Computed values

Compound, Symmetry, Theory, Remark, Top optical phonon [cm⁻¹]
Mg2YNi2, I4/mmm, r²SCAN, without LO-TO splitting, 348
InGaAlP3, "P63mc, hexagonal", r²SCAN, without LO-TO splitting, 455